Relaxed structures from a DFT study of these cases:
- dicarbonyl(cyclopentadienyl)(ethyl)ruthenium adsorbed on a disordered RuO2 layer on Ru(0001), with 3.8 OH per nm² (a model of ruthenium's native oxide)
- the reaction RuCpEt(CO)2 → Ru(C5H5)(CO)2* + Et* (RuCpEt(CO)2 = dicarbonyl(cyclopentadienyl)(ethyl)ruthenium) on a disordered RuO2 layer on Ru(0001), with 3.8 OH per nm² (a model of ruthenium's native oxide)
- the reaction RuCpEt(CO)2 → C9H9O2Ru* + H* (by C-H scission; RuCpEt(CO)2 = dicarbonyl(cyclopentadienyl)(ethyl)ruthenium) on a disordered RuO2 layer on Ru(0001), with 3.8 OH per nm² (a model of ruthenium's native oxide)
- the reaction RuCpEt(CO)2 → Ru(C5H5)Et(CO)* + CO* (RuCpEt(CO)2 = dicarbonyl(cyclopentadienyl)(ethyl)ruthenium) on a disordered RuO2 layer on Ru(0001), with 3.8 OH per nm² (a model of ruthenium's native oxide)
- the reaction RuCpEt(CO)2 → RuC7H5O2* + C2H5* (RuCpEt(CO)2 = dicarbonyl(cyclopentadienyl)(ethyl)ruthenium) on a disordered RuO2 layer on Ru(0001), with 3.8 OH per nm² (a model of ruthenium's native oxide)

They can include metastable forms and reference structures, such as a clean host or a free molecule. Learned potentials proposed many of the starting structures, and made any amorphous part.

A slab (C9H16O37Ru92, net moment 3 μB), relaxed in r2SCAN+rVV10 with the first 25 atoms held:
154
Lattice="13.485 0 0 -6.7425 11.6784 0 0 0 30" pbc="T T F"
Ru 1.348 0.779 6
Ru 4.045 0.779 6
Ru 6.742 0.779 6
Ru 9.44 0.779 6
Ru 12.136 0.779 6
Ru 0 3.114 6
Ru 2.697 3.114 6
Ru 5.394 3.114 6
Ru 8.091 3.114 6
Ru 10.788 3.114 6
Ru -1.348 5.45 6
Ru 1.348 5.45 6
Ru 4.045 5.45 6
Ru 6.742 5.45 6
Ru 9.44 5.45 6
Ru -2.697 7.786 6
Ru 0 7.786 6
Ru 2.697 7.786 6
Ru 5.394 7.786 6
Ru 8.091 7.786 6
Ru -4.045 10.121 6
Ru -1.348 10.121 6
Ru 1.348 10.121 6
Ru 4.045 10.121 6
Ru 6.742 10.121 6
Ru 5.386 1.561 8.032
Ru 1.344 3.9 8.028
Ru 4.038 3.901 8.047
Ru 9.432 3.883 8.011
Ru -2.678 6.233 8.026
Ru -0.015 6.245 8.035
Ru -4.04 8.535 8.015
Ru 1.355 8.572 8.044
Ru 6.743 8.557 8.013
Ru -5.379 10.917 8.03
Ru -2.7 10.899 8.036
Ru 0.008 1.542 8.06
Ru 10.784 1.55 8.069
Ru 2.671 1.562 8.082
Ru 8.1 1.553 8.067
Ru -1.356 3.899 8.055
Ru 6.746 3.88 8.062
Ru 2.732 6.24 8.055
Ru 5.41 6.206 8.072
Ru 8.074 6.239 8.052
Ru -1.344 8.575 8.062
Ru 4.075 8.589 8.067
Ru -0.009 10.894 8.066
Ru 2.706 10.888 8.107
Ru 5.387 10.919 8.06
Ru 9.447 5.432 10.03
Ru 1.354 5.525 10.032
Ru 6.694 0.759 10.118
Ru 4.049 0.861 10.122
Ru 5.388 3.082 10.115
Ru 8.106 3.067 10.113
Ru 10.747 3.102 10.054
Ru -0.024 3.198 10.072
Ru 2.62 3.166 10.147
Ru 6.784 5.362 10.148
Ru 5.435 7.692 10.138
Ru -2.683 7.793 10.103
Ru -0.005 7.806 10.119
Ru 2.794 7.786 10.114
Ru 8.184 7.797 10.119
Ru -4.049 10.101 10.053
Ru 6.797 10.257 10.063
Ru 1.306 0.818 10.22
Ru 12.165 0.821 10.181
Ru 9.44 0.86 10.191
Ru -1.295 5.441 10.164
Ru 4.108 5.445 10.157
Ru 1.244 10.036 10.163
Ru -1.357 10.111 10.165
Ru 4.248 10.042 10.262
O 2.655 10.787 11.347
O -0.534 4.271 11.772
O 9.566 5.177 11.948
O 4.048 1.198 12.03
O 8.917 2.244 11.951
O 1.266 6.062 12.008
O 5.719 7.342 12.029
O -2.342 10.162 12.041
O 6.651 0.575 12.064
O 2.279 3.421 12.129
O 8.513 7.748 12.105
O 3.09 7.869 12.094
O 1.218 0.994 12.221
O 11.849 1.122 12.202
Ru 6.797 8.909 12.231
O 5.02 9.912 12.238
Ru -3.983 11.445 12.208
O 6.952 4.799 12.295
Ru 4.155 3.192 12.364
O 4.226 5.211 12.424
Ru 6.439 11.342 12.376
Ru 6.9 2.492 12.476
Ru -2.873 8.231 12.646
Ru -2.1 5.585 12.694
Ru -0.131 7.514 12.698
Ru 1.889 9.309 12.668
Ru -0.454 10.384 12.718
O -5.473 10.27 12.903
Ru 0.897 4.536 13.163
Ru 8.314 5.942 13.226
O 11.052 3.765 13.323
Ru 2.74 6.378 13.281
Ru 5.845 5.969 13.486
O 5.366 2.692 13.602
O -1.247 8.758 13.622
Ru 12.067 2.134 13.802
Ru 9.361 2.873 13.77
O -0.483 5.862 13.787
O -3.331 6.689 13.752
O 1.103 10.61 13.773
O 1.445 7.801 13.861
H 7.864 0.83 14.124
O 0.148 3.009 14.058
O 7.717 1.792 14.248
H 4.208 0.514 14.31
O 7.164 7.114 14.286
O -3.288 11.576 14.33
O 12.805 0.27 14.419
O 8.513 4.39 14.352
O 4.335 6.925 14.469
O 2.277 4.892 14.665
H 5.279 11.463 14.712
O 10.57 2.001 14.904
H 2.465 2.383 14.895
H 1.539 0.065 15.01
H 6.503 4.174 15.008
O 5.784 4.825 15.019
H 4.286 6.458 15.317
H 6.774 9.412 15.256
C 2.544 0.301 15.357
H 1.799 5.28 15.411
C 2.711 1.742 15.744
H 3.731 1.96 16.071
C 6.884 9.374 16.328
H -3.97 11.317 16.261
O -2.393 7.97 16.415
H 2.023 1.993 16.552
H 7.47 7.26 16.638
C -3.219 8.698 16.723
H 6.418 11.465 16.979
C 7.257 8.227 17.071
C 6.691 10.455 17.249
Ru -4.623 9.784 17.37
C 7.333 8.591 18.451
C 6.96 9.974 18.552
C -3.51 10.458 18.713
H 7.574 7.935 19.271
H 6.908 10.549 19.463
O -2.883 10.825 19.603

A slab (C9H16O37Ru92, net moment 0.4 μB), relaxed in r2SCAN+rVV10 with the first 25 atoms held:
154
Lattice="13.485 0 0 -6.7425 11.6784 0 0 0 30" pbc="T T F"
Ru 1.348 0.779 6
Ru 4.045 0.779 6
Ru 6.742 0.779 6
Ru 9.44 0.779 6
Ru 12.136 0.779 6
Ru 0 3.114 6
Ru 2.697 3.114 6
Ru 5.394 3.114 6
Ru 8.091 3.114 6
Ru 10.788 3.114 6
Ru -1.348 5.45 6
Ru 1.348 5.45 6
Ru 4.045 5.45 6
Ru 6.742 5.45 6
Ru 9.44 5.45 6
Ru -2.697 7.786 6
Ru 0 7.786 6
Ru 2.697 7.786 6
Ru 5.394 7.786 6
Ru 8.091 7.786 6
Ru -4.045 10.121 6
Ru -1.348 10.121 6
Ru 1.348 10.121 6
Ru 4.045 10.121 6
Ru 6.742 10.121 6
Ru 5.389 1.558 8.033
Ru 1.337 3.898 8.024
Ru 4.034 3.901 8.038
Ru 9.432 3.878 8.012
Ru -2.681 6.224 8.022
Ru -0.019 6.243 8.03
Ru -4.044 8.543 8.034
Ru -1.347 8.569 8.047
Ru 1.355 8.573 8.05
Ru 6.741 8.56 8.017
Ru -5.373 10.916 8.038
Ru -2.701 10.891 8.034
Ru 0.003 1.541 8.066
Ru 8.095 1.548 8.066
Ru 10.785 1.545 8.074
Ru 2.671 1.567 8.073
Ru -1.361 3.897 8.057
Ru 6.744 3.882 8.06
Ru 2.73 6.238 8.052
Ru 5.409 6.208 8.073
Ru 8.073 6.237 8.052
Ru 4.069 8.59 8.066
Ru 0.01 10.89 8.076
Ru 2.709 10.886 8.098
Ru 5.394 10.916 8.066
Ru 9.435 5.418 10.034
Ru 1.343 5.528 10.025
Ru 6.689 0.752 10.128
Ru 4.037 0.869 10.103
Ru 5.386 3.089 10.105
Ru 8.093 3.06 10.11
Ru 10.744 3.095 10.058
Ru -0.033 3.194 10.074
Ru 2.602 3.169 10.139
Ru 6.772 5.359 10.145
Ru -2.692 7.742 10.085
Ru 5.422 7.694 10.14
Ru -0.016 7.799 10.115
Ru 2.769 7.793 10.106
Ru 8.163 7.781 10.118
Ru -4.01 10.073 10.09
Ru -1.315 10.124 10.142
Ru 6.824 10.255 10.065
Ru 1.315 0.832 10.2
Ru 12.172 0.81 10.193
Ru 9.433 0.853 10.197
Ru -1.307 5.441 10.167
Ru 4.103 5.45 10.157
Ru 1.236 10.021 10.196
Ru 4.249 10.053 10.275
O 2.629 10.804 11.365
O -0.585 4.272 11.773
O -2.653 9.907 11.821
O 8.886 2.189 11.94
O 3.997 1.296 11.977
O 9.503 5.123 11.953
O 1.188 6.097 11.985
O 5.68 7.387 12.042
O 6.625 0.54 12.052
O 2.237 3.472 12.108
O 8.437 7.655 12.115
O 2.959 7.959 12.06
O 1.286 0.996 12.237
O 11.891 1.1 12.222
Ru 6.815 8.917 12.243
O 5.071 9.945 12.203
Ru 4.109 3.267 12.34
O 6.878 4.795 12.278
Ru -3.923 11.483 12.317
Ru 6.855 2.461 12.438
O 4.153 5.286 12.39
Ru 6.508 11.346 12.385
Ru -3.024 8.055 12.609
Ru -2.146 5.523 12.711
Ru -0.266 7.526 12.658
Ru -0.822 10.39 12.764
Ru 1.879 9.466 12.913
O -5.403 10.251 12.909
Ru 0.86 4.564 13.15
Ru 8.243 5.87 13.248
Ru 2.656 6.448 13.242
O 10.997 3.706 13.301
Ru 5.782 5.982 13.476
O 5.335 2.722 13.554
O -1.453 8.696 13.573
Ru 12.077 2.127 13.812
Ru 9.327 2.804 13.757
O -0.532 5.845 13.785
O -3.401 6.561 13.807
O 1.29 7.837 13.856
O -2.449 11.284 13.868
H 4.57 0.529 13.981
C 3.326 9.933 14.043
H 7.748 0.771 14.064
O 0.139 3.042 14.071
O 0.634 10.557 14.055
O 7.666 1.739 14.204
O 8.424 4.294 14.34
O 7.126 7.055 14.31
O 13.016 0.377 14.389
O 4.27 6.983 14.421
O 2.265 4.929 14.611
H 0.409 0.625 14.711
O 4.057 10.316 14.832
O 10.558 1.956 14.884
H 6.436 4.206 14.999
O 5.681 4.816 14.986
H 4.216 6.568 15.295
H 1.807 5.275 15.389
H 5.576 1.503 15.615
H 1.961 8.723 15.825
C -0.74 8.708 16.064
Ru 0.024 10.391 16.051
O -1.236 7.696 16.289
C 5.892 0.844 16.411
H 8.018 1.467 16.679
C 1.753 9.317 16.716
H 2.52 10.083 16.83
H -2.654 11.274 16.833
C 7.197 0.833 16.975
C -1.627 11.522 17.052
H 0.93 7.632 17.817
C 1.661 8.432 17.938
C -0.795 10.881 18.03
C 0.482 11.51 17.974
H 2.633 7.963 18.128
H 1.336 11.251 18.579
H -1.096 10.1 18.71
H 1.398 8.984 18.843

A slab (C9H16O37Ru92, net moment 3.7 μB), relaxed in r2SCAN+rVV10 with the first 25 atoms held:
154
Lattice="13.485 0 0 -6.7425 11.6784 0 0 0 30" pbc="T T F"
Ru 1.348 0.779 6
Ru 4.045 0.779 6
Ru 6.742 0.779 6
Ru 9.44 0.779 6
Ru 12.136 0.779 6
Ru 0 3.114 6
Ru 2.697 3.114 6
Ru 5.394 3.114 6
Ru 8.091 3.114 6
Ru 10.788 3.114 6
Ru -1.348 5.45 6
Ru 1.348 5.45 6
Ru 4.045 5.45 6
Ru 6.742 5.45 6
Ru 9.44 5.45 6
Ru -2.697 7.786 6
Ru 0 7.786 6
Ru 2.697 7.786 6
Ru 5.394 7.786 6
Ru 8.091 7.786 6
Ru -4.045 10.121 6
Ru -1.348 10.121 6
Ru 1.348 10.121 6
Ru 4.045 10.121 6
Ru 6.742 10.121 6
Ru 5.385 1.563 8.029
Ru 1.337 3.897 8.023
Ru 4.036 3.903 8.037
Ru 9.433 3.877 8.014
Ru -2.681 6.225 8.02
Ru -0.02 6.247 8.029
Ru -4.044 8.544 8.041
Ru -1.347 8.566 8.047
Ru 1.356 8.574 8.047
Ru 6.741 8.56 8.02
Ru -5.374 10.916 8.036
Ru -2.701 10.891 8.031
Ru 0.002 1.538 8.068
Ru 8.1 1.548 8.067
Ru 10.783 1.542 8.078
Ru 2.668 1.566 8.069
Ru -1.361 3.895 8.058
Ru 6.746 3.88 8.059
Ru 2.731 6.242 8.052
Ru 5.411 6.21 8.074
Ru 8.073 6.237 8.053
Ru 4.071 8.589 8.074
Ru 0.005 10.893 8.061
Ru 2.717 10.886 8.095
Ru 5.394 10.912 8.072
Ru 9.437 5.419 10.031
Ru 1.343 5.529 10.019
Ru 6.683 0.754 10.106
Ru 4.035 0.865 10.094
Ru 5.386 3.088 10.108
Ru 8.103 3.055 10.116
Ru 10.745 3.09 10.061
Ru -0.033 3.188 10.073
Ru 2.605 3.17 10.128
Ru 6.773 5.355 10.144
Ru -2.694 7.733 10.089
Ru -0.016 7.804 10.119
Ru 2.772 7.796 10.118
Ru 8.162 7.781 10.125
Ru -3.981 10.061 10.101
Ru -1.3 10.136 10.132
Ru 6.828 10.253 10.071
Ru 1.311 0.836 10.202
Ru 9.431 0.836 10.207
Ru 12.166 0.81 10.196
Ru -1.303 5.443 10.158
Ru 4.101 5.453 10.155
Ru 5.422 7.691 10.153
Ru 1.25 10.036 10.168
Ru 4.251 10.048 10.294
O 2.613 10.757 11.407
O -0.601 4.282 11.762
O -2.778 9.867 11.829
O 8.855 2.165 11.94
O 9.485 5.137 11.947
O 6.574 0.56 12.023
O 3.985 1.294 11.972
O 1.173 6.09 11.976
O 2.24 3.458 12.089
O 5.676 7.382 12.056
O 8.437 7.648 12.125
O 2.967 7.942 12.103
O 1.279 1.009 12.237
O 11.895 1.099 12.224
Ru 6.812 8.917 12.248
O 5.074 9.94 12.235
Ru 4.114 3.255 12.341
O 6.878 4.794 12.274
Ru -3.932 11.503 12.341
O 4.155 5.272 12.38
Ru 6.508 11.345 12.392
Ru 6.842 2.466 12.452
Ru -3.034 8.029 12.634
Ru -2.165 5.519 12.698
Ru -0.317 7.474 12.667
Ru -0.875 10.41 12.728
Ru 1.684 9.344 12.76
O -5.411 10.25 12.925
Ru 0.861 4.54 13.124
O 10.969 3.666 13.204
Ru 2.643 6.392 13.243
Ru 8.235 5.866 13.256
Ru 5.78 5.957 13.479
O 5.32 2.713 13.567
O -1.464 8.689 13.597
H 3.646 11.483 13.568
Ru 12.07 2.147 13.808
Ru 9.316 2.795 13.76
O -0.554 5.802 13.784
O -3.408 6.531 13.833
O 1.227 7.767 13.846
O 0.62 10.559 13.815
O -2.448 11.271 13.874
H 7.728 0.755 14.003
H 4.572 0.505 14.058
O 0.156 3.025 14.05
O 7.651 1.707 14.228
O 8.412 4.291 14.328
O 7.112 7.035 14.328
O 13.016 0.391 14.411
H 3.773 8.947 14.412
O 2.328 4.786 14.525
O 4.252 6.853 14.486
C 2.992 9.695 14.485
C 3.404 11.118 14.569
H 0.411 0.638 14.728
O 10.602 2.105 14.945
H 9.367 0.068 14.98
H 6.414 4.141 14.991
O 5.686 4.782 14.984
H 2.047 9.334 15.009
H 4.305 11.258 15.168
H 4.214 6.285 15.272
H 1.961 5.056 15.377
H -0.709 9.598 16
H 7.439 0.217 16.098
C 2.291 7.486 16.838
C -0.052 9.903 16.801
Ru 2.145 9.331 16.857
C 0.697 11.125 16.855
O 2.31 6.343 16.966
C 3.996 9.496 17.177
O 5.107 9.606 17.417
C 0.222 9.185 17.994
C 1.445 11.141 18.048
H -0.188 8.222 18.256
H 8.86 0.246 18.362
C 1.178 9.921 18.76
H 1.571 9.645 19.725

A slab (C9H16O37Ru92, net moment 3.8 μB), relaxed in r2SCAN+rVV10 with the first 25 atoms held:
154
Lattice="13.485 0 0 -6.7425 11.6784 0 0 0 30" pbc="T T F"
Ru 1.348 0.779 6
Ru 4.045 0.779 6
Ru 6.742 0.779 6
Ru 9.439 0.779 6
Ru 12.136 0.779 6
Ru 0 3.114 6
Ru 2.697 3.114 6
Ru 5.394 3.114 6
Ru 8.091 3.114 6
Ru 10.788 3.114 6
Ru -1.349 5.45 6
Ru 1.348 5.45 6
Ru 4.045 5.45 6
Ru 6.742 5.45 6
Ru 9.439 5.45 6
Ru -2.697 7.786 6
Ru 0 7.786 6
Ru 2.697 7.786 6
Ru 5.394 7.786 6
Ru 8.091 7.786 6
Ru -4.046 10.121 6
Ru -1.349 10.121 6
Ru 1.348 10.121 6
Ru 4.045 10.121 6
Ru 6.742 10.121 6
Ru 5.388 1.563 8.027
Ru 1.341 3.899 8.028
Ru 6.746 3.872 8.041
Ru 9.423 3.874 8.028
Ru -2.675 6.222 8.024
Ru -0.023 6.242 8.04
Ru 2.725 6.237 8.049
Ru 8.084 6.244 8.036
Ru -4.043 8.546 8.043
Ru -1.35 8.566 8.045
Ru 1.349 8.567 8.034
Ru 6.745 8.557 8.02
Ru -5.373 10.916 8.035
Ru -2.707 10.893 8.037
Ru 0.011 1.54 8.071
Ru 10.782 1.531 8.079
Ru 2.673 1.564 8.069
Ru 8.103 1.554 8.081
Ru -1.357 3.899 8.059
Ru 4.045 3.902 8.056
Ru 5.397 6.223 8.057
Ru 4.071 8.595 8.073
Ru -0.004 10.895 8.058
Ru 2.715 10.884 8.097
Ru 5.391 10.91 8.057
Ru 9.436 5.419 10.024
Ru 1.343 5.522 10.03
Ru 6.675 0.744 10.106
Ru 4.044 0.866 10.108
Ru 5.382 3.088 10.113
Ru 10.739 3.084 10.063
Ru -0.023 3.176 10.075
Ru 2.624 3.17 10.132
Ru 6.765 5.398 10.08
Ru 4.088 5.465 10.147
Ru -2.699 7.721 10.088
Ru -0.02 7.799 10.112
Ru 2.766 7.793 10.103
Ru 8.159 7.782 10.133
Ru 1.244 10.027 10.138
Ru -3.981 10.058 10.11
Ru -1.309 10.127 10.14
Ru 6.825 10.243 10.051
Ru 1.322 0.827 10.217
Ru 12.183 0.839 10.188
Ru 9.433 0.851 10.233
Ru 8.114 3.03 10.183
Ru -1.302 5.458 10.225
Ru 5.422 7.714 10.15
Ru 4.241 10.071 10.285
O 2.587 10.74 11.393
O -0.72 4.205 11.758
O -2.782 9.801 11.845
O 8.942 2.152 11.877
O 9.499 5.039 11.928
O 6.524 0.539 12.014
O 4.025 1.296 11.991
O 1.162 5.996 11.995
O 12.034 1.224 12.115
O 2.294 3.431 12.097
O 6.716 5.078 12.053
O 5.612 7.489 12.079
O 2.957 7.914 12.084
O 1.352 1.034 12.237
O 8.435 7.632 12.153
Ru 6.817 8.97 12.239
O 5.093 10.035 12.23
Ru 6.532 11.444 12.34
Ru 4.178 3.237 12.39
O 4.113 5.281 12.369
Ru -3.896 11.499 12.354
Ru 7.014 2.346 12.638
Ru -3.026 7.94 12.645
Ru 1.649 9.311 12.64
Ru -0.314 7.386 12.658
Ru -0.855 10.364 12.748
Ru -2.2 5.399 12.761
O -5.413 10.292 12.905
Ru 0.824 4.406 13.129
Ru 8.156 5.784 13.142
Ru 2.628 6.399 13.253
Ru 5.707 6.046 13.444
O 5.423 2.685 13.599
O -1.449 8.622 13.577
O 8.015 3.864 13.703
O 0.131 2.881 13.838
O 10.975 3.782 13.807
O -0.537 5.728 13.787
O -3.468 6.437 13.823
O 1.242 7.779 13.801
O 0.727 10.508 13.762
O -2.448 11.22 13.868
H 4.577 0.436 14.12
H 7.871 0.488 14.077
O 10.36 0.842 14.14
Ru 11.885 2.034 14.134
Ru 9.477 2.536 14.105
O 7.754 1.446 14.296
O 7.174 6.922 14.331
O 12.951 0.266 14.378
O 2.238 4.797 14.545
O 4.197 6.952 14.484
H 5.567 11.302 14.708
H 6.326 4.225 14.949
O 5.581 4.846 14.928
H 4.158 6.434 15.303
H 1.787 5.037 15.366
H 3.787 10.602 15.794
C 9.273 3.394 15.972
C -1.156 2.69 16.074
O 8.579 4.273 16.303
H 8.185 0.024 16.391
Ru 10.544 1.995 16.535
O -0.173 3.164 16.489
C 3.605 11.255 16.633
C 9.102 0.159 16.944
H -2.434 4.546 17.343
C 11.311 0.047 17.565
H 5.618 11.47 17.583
C 10.908 3.66 17.958
C 9.276 1 18.081
H -1.617 3.41 18.407
C 10.647 0.904 18.481
H 8.501 1.554 18.584
H 8.872 4.098 18.604
C 9.861 3.917 19.02
H 11.1 1.387 19.33
H 10.145 4.824 19.564
H 9.79 3.118 19.759

A slab (C9H16O37Ru92, net moment 2.9 μB), relaxed in r2SCAN+rVV10 with the first 25 atoms held:
154
Lattice="13.485 0 0 -6.7425 11.6784 0 0 0 30" pbc="T T F"
Ru 1.348 0.779 6
Ru 4.045 0.779 6
Ru 6.742 0.779 6
Ru 9.44 0.779 6
Ru 12.136 0.779 6
Ru 0 3.114 6
Ru 2.697 3.114 6
Ru 5.394 3.114 6
Ru 8.091 3.114 6
Ru 10.788 3.114 6
Ru -1.348 5.45 6
Ru 1.348 5.45 6
Ru 4.045 5.45 6
Ru 6.742 5.45 6
Ru 9.44 5.45 6
Ru -2.697 7.786 6
Ru 0 7.786 6
Ru 2.697 7.786 6
Ru 5.394 7.786 6
Ru 8.091 7.786 6
Ru -4.045 10.121 6
Ru -1.348 10.121 6
Ru 1.348 10.121 6
Ru 4.045 10.121 6
Ru 6.742 10.121 6
Ru 5.389 1.562 8.029
Ru 1.344 3.901 8.025
Ru 4.038 3.9 8.045
Ru 9.433 3.882 8.009
Ru -2.677 6.236 8.028
Ru -0.015 6.248 8.032
Ru -4.038 8.537 8.022
Ru 1.355 8.57 8.04
Ru 6.743 8.558 8.012
Ru -5.377 10.915 8.03
Ru -2.699 10.894 8.043
Ru 0.008 1.54 8.062
Ru 10.786 1.548 8.07
Ru 2.67 1.564 8.075
Ru 8.1 1.552 8.068
Ru -1.358 3.899 8.053
Ru 6.747 3.881 8.061
Ru 2.732 6.239 8.053
Ru 5.41 6.208 8.073
Ru 8.073 6.241 8.051
Ru -1.346 8.578 8.068
Ru 4.075 8.59 8.067
Ru -0.014 10.893 8.071
Ru 2.707 10.889 8.107
Ru 5.387 10.92 8.062
Ru 9.443 5.428 10.024
Ru 1.352 5.526 10.028
Ru 6.697 0.759 10.118
Ru 4.046 0.857 10.104
Ru 5.396 3.081 10.112
Ru 8.104 3.067 10.111
Ru 10.748 3.102 10.053
Ru -0.026 3.202 10.067
Ru 2.613 3.166 10.142
Ru 6.781 5.363 10.147
Ru 5.437 7.694 10.141
Ru -2.677 7.794 10.119
Ru -0.006 7.81 10.119
Ru 2.793 7.789 10.113
Ru 8.183 7.802 10.119
Ru -4.053 10.109 10.066
Ru 6.799 10.251 10.061
Ru 1.316 0.809 10.212
Ru 12.168 0.819 10.184
Ru 9.44 0.859 10.194
Ru -1.293 5.438 10.157
Ru 4.109 5.446 10.157
Ru 1.248 10.036 10.156
Ru -1.355 10.118 10.174
Ru 4.25 10.044 10.269
O 2.645 10.786 11.352
O -0.529 4.256 11.769
O 9.545 5.152 11.936
O 4.034 1.221 12.001
O 8.912 2.226 11.953
O 1.25 6.066 12.006
O 5.725 7.355 12.035
O 6.651 0.557 12.066
O 2.273 3.435 12.122
O 8.53 7.746 12.104
O 3.062 7.894 12.098
O -2.353 10.193 12.135
O 1.225 1.014 12.212
O 11.86 1.111 12.202
Ru 6.811 8.918 12.241
O 5.041 9.923 12.241
Ru 4.152 3.219 12.346
O 6.935 4.788 12.297
Ru -3.969 11.473 12.252
O 4.218 5.23 12.416
Ru 6.468 11.347 12.379
Ru 6.897 2.488 12.471
Ru -2.116 5.559 12.667
Ru -0.134 7.472 12.678
Ru -2.9 8.24 12.665
Ru 1.844 9.327 12.657
Ru -0.485 10.437 12.796
O -5.447 10.27 12.922
Ru 0.895 4.53 13.161
Ru 8.3 5.924 13.217
O 11.045 3.739 13.287
Ru 2.733 6.386 13.278
Ru 5.839 5.972 13.488
O 5.347 2.683 13.587
O -3.337 6.654 13.726
O -1.252 8.723 13.716
Ru 12.076 2.127 13.799
Ru 9.354 2.86 13.763
O -0.506 5.847 13.784
O 1.099 10.601 13.827
O 1.404 7.811 13.853
O 0.138 3.024 14.078
H 4.27 0.758 14.194
H 7.848 0.837 14.153
O 7.703 1.801 14.258
H 2.272 2.011 14.327
O 7.169 7.102 14.292
O 3.444 0.284 14.4
O 12.864 0.298 14.403
O 8.51 4.384 14.355
O 4.328 6.936 14.458
O 2.313 4.858 14.631
H 5.395 11.46 14.776
O 10.574 2.006 14.897
H 6.515 4.189 15.006
O 5.767 4.808 15.002
H -4.501 8.598 15.007
C 2.577 1.263 15.06
H 1.682 0.705 15.34
H 4.283 6.496 15.32
H 1.873 5.223 15.411
H 4.153 2.475 15.891
C -3.857 8.57 15.877
Ru -1.527 8.704 15.865
H -3.46 6.386 16.111
C -0.097 7.519 16.127
C -0.428 10.215 16.122
C 3.284 1.904 16.227
H -3.692 10.719 16.411
O 0.693 6.776 16.504
C -3.306 7.394 16.46
O 0.117 11.137 16.525
C -3.439 9.694 16.622
H 2.6 2.603 16.714
H 3.608 1.168 16.967
C -2.545 7.802 17.597
C -2.612 9.222 17.696
H -2.011 7.148 18.27
H -2.153 9.828 18.462
